When the (11-20) face of trigonal CdAl2HfO6 (space group P-3m1) (5.1 Å thick film) is calculated with HSE06@PBE, the theoretical energy band gap is 3.98 eV.

When neutral W on the Mo site (W_Mo) (site 1 of 2) in hexagonal WMo3Se8 (space group P-6m2) (48-site supercell) is calculated with r2SCAN+D3(BJ)-ATM, the theoretical widest band gap in the vicinity of the Fermi level is 1.038 eV and the theoretical energy gap between occupied and unoccupied states is 1.038 eV.

When gamma-MoC (space group P-6m2) is calculated with PBE, the mean density of states in a window of roughly ±0.2 eV centred on E_F is 0.218 states/eV per atom and the average Fermi velocity is 5.476 10⁵ m/s.

When the (100) face of tetragonal Co2PtAl (space group I4/mmm) (5.5 Å thick film) is calculated with PET-OMat-S (machine-learned potential), the specific surface energy is 2.06 J/m².

We ran PBE+D3(BJ) on monoclinic Ga4Te2SeS (space group Cm) and found that its V/N is 26.5 Å3/atom.

When the (11-20) face of trigonal HgZnO2 (space group P3m1) (8.3 Å thick film) is calculated with PBEsol, the IP is 6.21 eV.

When the (11-20) surface of Hg2Zn3S5 (space group R3m) (3.9 Å film) is calculated with PET-OMat-S (machine-learned potential), the specific surface energy is 0.17 J/m².

When neutral Mg on the Ca site (Mg_Ca) in orthorhombic Ca2MgCdN2I2 (space group Cmm2) (vs. pure elements, 32 atoms/cell) is calculated with PBEsol, the formation energy is 0.83 eV.

When a neutral Zn-site vacancy (V_Zn) (site 3 of 3) in rhombohedral Zn3GeO4 (space group R3m) (32-site supercell) is calculated with rev-vdW-DF2 (remark: doubtful: the cells may differ in a second way, such as a distortion that only some of them made, so their differences needn't come from the stated change), the largest host-atom relaxation distance is 1.741 Å.

When a neutral Ti-site vacancy (V_Ti) (site 1 of 2) in orthorhombic NbTi3O8 (space group Cmmm) (vs. pure elements, 24 atoms/cell) is calculated with r2SCAN+rVV10 (remark: doubtful: it includes the strain energy of another functional's geometry), the formation energy is 10.74 eV.

When the (110) face of tetragonal HfVO4 (space group I4_1md) (4.7 Å thick film) is calculated with PBE, the maximum local spin moment is 0.701 Bohr magnetons.

When a two-dimensional crystal of delta-GaSe (space group P6_3mc) (1 ML) is calculated with PBE0@PBE, the E_vac − E_CBM is 3.12 eV. Experimentally, GaSe (phase not stated) has an electron affinity of 3.35 eV.